DFT results

DFT-PBEsol predicts that CuAsS$_2$ (P$\bar{4}$m2) (using the CuAsSe$_2$ cell parameters) has a calculated band gap of 0.00 eV.

r2SCAN0 predicts that Mg$_2$SnGeO$_6$ (R3) has a calculated band gap of 6.15 eV.

HSE06@PBE predicts that W$_2$Mo$_2$SeTe$_7$ (P3m1) has a calculated band gap of 0.92 eV.

WC gives Si2CGe (Pm) a calculated band gap of 0.00 eV.

DFT-PBEsol gives InGaAsSb (R3m) (+2% biaxial strain in the (10-10) plane) a calculated band gap of 0.00 eV.

DFT-PBEsol gives LuY$_2$O$_4$Cl (P4/mmm) a calculated band gap of 1.22 eV.

r2SCAN+SOC gives Sn$_5$Ge$_2$Si$_5$ (P3m1) a calculated band gap of 0.00 eV.

BLYP predicts that Ni$_4$AuCuSn$_2$ (R$\bar{3}$m) (-3.6% biaxial strain parallel to (10$\bar{1}$0), zero out-of-plane strain) has a calculated band gap of 0.00 eV.

PBE0@PBE predicts that YAlO$_3$ (yttrium orthoaluminate) (R$\bar{3}$c) has a calculated band gap of 7.79 eV.

DFT (LDA) gives TiZrTaNbS$_8$ (P2/m) a calculated band gap of 0.00 eV.

HSE06@PBE predicts that Li2TaNbO6 (R3) (+1% biaxial strain in the (0001) plane) has a calculated band gap of 5.43 eV.

DFT-HSE06 gives Ga$_3$NPAs (Imm2) a calculated band gap of 0.52 eV.